Calculated properties

| Formula | Space group | System | Method | Result |
|---|---|---|---|---|
| Al₅As₃Sb₂ | Imm2, No. 44 | - | PBEsol | calculated Eg (direct) 0.660 eV |
| Pd₅Pt | P4/mmm, No. 123 | - | OFR2 | density of states N(E) averaged over approximately EF ± 0.2 eV 2.100 states/eV per atom |
| Cr₂Mn₃Al | P4/mmm, No. 123 | (001) in-plane biaxial strain of +3%, no out-of-plane cell relaxation | HSEsol | density of states N(E) averaged over approximately EF ± 0.2 eV 0.185 states/eV per atom; E_strain 40.58 meV/atom; average in-plane normal stress (+ tensile, − compressive) 18.80 GPa |
| Ba₂Br₅ | Ibam, No. 72 | -2.25% (001) biaxial strain | HSE12s | mean atomic volume 32 Å3/atom |